First-principles data

amorphous SiO2 with 4.1 OH per nm², inhibitor layer of trichloro(propyl)silane (bound by Si(nPr)Cl3 + H* → SiC3H7Cl2* + HCl), 1.45 nm² cell | ωB97M-V//r²SCAN+rVV10 (remark: r2SCAN+rVV10 missed its lab check on layers' densities and losses; one patch of a glass that a learned potential made; the slab has a lower form; this layer may not form) | saturation coverage (until sites run out or further molecules gain over 0.5 eV less than the first) 2.8 molecules per nm²
amorphous Al2O3 with 7.2 OH per nm², inhibitor layer of N,N-dimethylaniline (bound by PhNMe2 → PhNMe2*), 1.11 nm² cell | r²SCAN+rVV10 (remark: this method missed its lab check on layers' densities and losses; another form might fill its gaps; one patch of a glass that a learned potential made; the slab has a lower form; this layer may not form) | saturation coverage (until sites run out or further molecules gain over 0.5 eV less than the first) 0.9 molecules per nm²